DFT results

| crystal | symmetry | system | method | result |
|---|---|---|---|---|
| GaAl2B2N5 | Imm2 | (010)-oriented surface, d_slab = 7.1 Å | PBEsol | electron affinity 2.48 eV |
| Mg4Zn4S5Se3 | P3m1 | In substituting for Zn (In_{Zn}) (site 4 of 4), 1 of 12 replaced | PET-OMat-S+D3(BJ) (machine-learned potential) | substitution energy 1.13 eV |
| InBiO2 | R-3m | (10-10)-oriented surface, d_slab = 8.7 Å | PBEsol | surface energy 0.84 J/m² |
| Ti3Ni | - | (001) film, about 8 Å thick, with Cu for the outermost Ni | HSE06 | density of states within about 0.2 eV of the Fermi level 0.883 states/eV per atom |